First-principles data

At the PBEsol level, BaAg3In4 (space group P4/mmm, tetragonal) shows a formation energy from the elements of -0.22 eV per atom.
According to r²SCAN, a UIr2Ge2(100) slab (space group P4/nmm, tetragonal) (slab thickness = 8.3 Å) (remark: not the ground state; doubtful) has a work function Φ of 4.35 eV.
At the PBEsol level, a film with its surfaces parallel to the (100) planes of MgBiS2Br (around 13 Å in thickness, indices relative to the ordered structure's axes) shows an electron affinity of 3.98 eV.
According to r²SCAN+rVV10, a chromium-on-copper substitution in H2CuSe2O6 (space group P2_1/c, monoclinic) (1-in-4 replacement) (remark: not the ground state) has a calculated largest energy gap near the Fermi level of 0.957 eV and a calculated ε(lowest unoccupied) − ε(highest occupied) of 0.000 eV.
According to WC, the (110) surface of Ti4NiZn (space group P4/mmm) (8.4 Å film) has a magnetic moment per atom of 0.27 Bohr magnetons per atom.
According to PBEsol+DMFT, a zinc-on-molybdenum substitution in majindeite (Mg2Mo3O8) (1-in-6 replacement) (remark: doubtful: a label or description may not fit the structure that was computed) has a largest long-lived d-shell local moment in the paramagnetic state of 0.061 Bohr magnetons and a maximum instantaneous local moment of a d shell of 1.587 Bohr magnetons.
According to N12, MgZr6Sn (space group P-6m2, hexagonal) has a DOS within ~0.4 eV of EF of 0.963 states/eV per atom.
According to r²SCAN, a RuNi4Al5(110) slab (space group C2/m, monoclinic) (slab thickness = 7.7 Å) has a surface energy σ of 2.04 J m⁻².
According to BEEF-vdW, an IrBiSe(001) slab (space group P2_1/c, monoclinic) (slab thickness = 9.5 Å) (remark: doubtful: it includes the strain energy of another functional's geometry) has a surface energy σ of 0.62 J m⁻².
At the r²SCAN level, a neutral Pt vacancy in Zr2PtNiGe4 (space group Pm) (32-atom cell, from the pure elements) (remark: doubtful: it includes the strain energy of another functional's geometry) shows a formation energy E_f of 1.75 eV.
According to PBEsol, Cd substituting for Al in Fr2AlSb2 (space group C2/c) (1 in 6) has a substitution energy of 0.79 eV.
At the r²SCAN level, an aluminum-on-palladium substitution in PdNiGe (space group P4/nmm, tetragonal) (1-in-8 replacement) shows a DOS within ~0.4 eV of EF of 0.375 states/eV per atom.
According to r²SCAN+D3(BJ)-ATM, a silver-on-copper substitution in Rh4CuZnGa2 (space group P4/mmm, tetragonal) (1-in-4 replacement) (remark: doubtful: the average over energy may be far from the value at the Fermi level itself, and can even change the other way) has a DOS within ~0.4 eV of EF of 0.585 states/eV per atom.
At the r²SCAN level, Si substituting for As (next to 1 Al and 3 Ga) in Ga3Al3P2As4 (space group Pmm2) (25% Si) shows a cell parameter a of 3.896 Å, a unit cell dimension b of 11.93 Å, a cell parameter along the c axis of 5.668 Å, an average distance from the impurity site to the 4 nearest atoms of 2.449 Å and a lattice volume change on a per-atom basis of -0.133 %.
At the PET-OMat-S (machine-learned potential) level, a magnesium-on-zinc substitution in Zn2SiO4-II (1-in-8 replacement) shows a substitution energy of -2.66 eV.
According to r²SCAN, the neutral silver self-interstitial in Sr2CaAg2 (space group P4/mbm, tetragonal) (30-atom host supercell, chemical potentials taken from the elemental phases) has a formation energy E_f of 0.49 eV.
At the PBEsol level, La2Ag3Cu (space group Pmm2) shows a DOS within ~0.4 eV of EF of 0.751 states/eV per atom, a Voigt–Reuss–Hill shear modulus of 19.09 GPa, an E_VRH of 52.22 GPa, an isotropic Poisson ratio (VRH) of 0.368, an isotropic aggregate VP of 3.357 km s⁻¹ and a transverse sound velocity vt of the polycrystalline aggregate of 1.534 km s⁻¹.
At the WC level, a copper-on-indium substitution in wolframite InNbO4 (doped with 25% copper) shows a calculated largest energy gap near the Fermi level of 2.285 eV and a calculated ε(lowest unoccupied) − ε(highest occupied) of 0.371 eV.
According to rev-vdW-DF2, In3GaSe3S (space group P1, triclinic) has a volume per atom of 27.8 A^3/atom.
According to HSE06, Ga substituting for Hg (site 1 of 3) in CrHg5O6 (space group C2/c) (1 in 10) (remark: doubtful: it includes the strain energy of another functional's geometry) has a substitution energy of -2.70 eV.
According to LDA (VWN), an antimony-on-tellurium substitution (site 3 of 3) in SnGe2Te3 (space group P3m1, trigonal) (doped with 16.7% antimony) has a calculated ε(lowest unoccupied) − ε(highest occupied) of 0.000 eV.
At the HISS level, a neutral missing phosphorus atom in Cs2Al2P2O9 (space group P-1, triclinic) (45 atoms per supercell) (remark: doubtful) shows a calculated largest energy gap near the Fermi level of 3.565 eV.
At the HLE17 level, Sr2ScBiO6 (space group R-3, rhombohedral) shows a calculated largest energy gap near the Fermi level of 2.225 eV and a calculated ε(lowest unoccupied) − ε(highest occupied) of 2.225 eV.
At the PBEsol level, a neutral Ga vacancy in MgGa3 (space group Pm-3m) (32-atom cell) (remark: doubtful) shows a DOS within ~0.4 eV of EF of 0.404 states/eV per atom.